compound & symmetry & system & functional & remark & CBM depth below vacuum [eV] & experimental value \\
\hline
CsRbPdSe2(010) & Imm2, No. 44 & 11.4 Å thick film & r²SCAN & - & 3.6 & - \\
LiAlP2S6 & - & free-standing 2D crystal & GGA-PBEsol & - & 3.7 & - \\
ZrNbO4(110) & I41md, No. 109 & 9.6 Å thick film & HSE & - & 3.4 & - \\
ZnPSeS2 & C2/m & sheet, 2 layers & LDA & - & 4.3 & - \\
Zn2SiF8 & C2/m & (100) surface, 8.7 Å film & vdW-DF-cx & - & 4.4 & - \\
TaMoReSe6 & - & Br substituting for Se (next to 1 Mo and 2 Re) in a sheet, 1 in 18 & GGA-PBEsol & doubtful & 4.0 & - \\
calcium nitride (Ca3N2) & P-3m1, No. 164 & (10-11) face, 14.8 Å thick film & HSE & - & 1.2 & - \\
ScInZnSe3(010) & P21/m, No. 11 & 3.9 Å thick film & r²SCAN & - & 3.6 & - \\
PtSe2Br2 & - & neutral Se-on-Br antisite in a sheet, 20-atom cell & HSE & doubtful & 5.5 & - \\
strontium oxide (SrO) & P63/mmc, No. 194 & (10-11) face, 6.0 Å thick film & rMS-RPBEl & - & 2.1 & SrO (Fm-3m): electron affinity 1 eV \\
Na4InBr5(100) & I4/m, No. 87 & 14.4 Å thick film & r²SCAN & - & 1.8 & - \\
Li4SrBi2(11-20) & R-3m, No. 166 & 11.9 Å thick film & GGA-PBEsol & - & 3.3 & - \\